Simulation summary

formula  symmetry  system  method  remark  conduction-band effective mass [m_0]
CaBi2S4  #166  -  rev-vdW-DF2  -  0.27
Mg3SiS2F6  #164  -  r²SCAN+D3(BJ)  -  0.35
rhombohedral Ba2BiSbO6  -  -  DFT (LDA)  -  0.36
CsBaAs  P-62m  -  hybrid DFT (HSE06)  -  0.20
CH3Cl3Sn  #62  -  r²SCAN+D3(BJ)  -  0.74
CdHgSi2P4  #82  at the lattice parameters of MgHgSi2P4  HISS  -  0.38
LaZrNO2  Pmma  -  mBJ  -  1.56
C2H6Zn  #14  at 3 gigapascals  r²SCAN+D4  -  0.89
NiCdF6  #148  [0001] axis strained uniaxially by +1%  DFT-PBEsol  doubtful  3.33
monoclinic Cu2SiS3  -  +3% (001) biaxial strain  DFT-PBEsol  -  0.19
C2H6Cd  #14  at 0.5 gigapascals  rVV10  -  0.81
GeBi2Te4  #166  -  r²SCAN+rVV10  -  0.12
ZnCd3SeTe3  #38  -  DFT (r2SCAN)  -  0.10
NaLiZnS2  #156  +0.75% (0001) biaxial strain  DFT (r2SCAN)  -  0.23
CdMnS2  #8  -1% (100) biaxial strain  DFT (LDA)  -  1.23
Ag2CuF4  #64  -  DFT-PBEsol  doubtful  9.12
LiBi4Ta3O14  #15  -  OFR2  -  1.52
AlAsO4  #20  -1% (001) biaxial strain  hybrid DFT (HSE06)  -  0.52
chrysene (C18H12)  -  at 2 gigapascals  HSE06+D3  -  0.99
InNbO4  P2/c  -  DFT-PBEsol  -  1.09
Ba2PbTe3  P-3m1  -  mBEEF  -  0.33
C6H14F2N2O10Sn2  #2  at 2 gigapascals  TASK  doubtful  3.20
SeO2  #26  -2% (010) biaxial strain  rev-vdW-DF2  doubtful: it relaxed to a cell whose proportions differ from the given one's by over 8%  1.39
InAl3BAs5  #8  -  vdW-DF  -  0.41
Sn3PtS7Te  #160  [0001] axis strained uniaxially by +3%  SCAN  -  0.58
C7BrF4N  #33  at 1 gigapascals  HSE06+D3  -  2.83
GaLuO3  #10  -  DFT (r2SCAN)  -  0.44
Cs2Ag2HfSe4  #21  -  SCAN  -  0.34
Rb2CaMgSb2  #115  -  DFT (LDA)  -  0.16
InTlF6  P-3  -  DFT-PBEsol  -  0.63
Fr2AsOF5  #107  [110] axis strained uniaxially by -1.6%  DFT-PBEsol  -  0.75
PbHg2ZnTe4  #160  -  DFT (r2SCAN)  -  0.11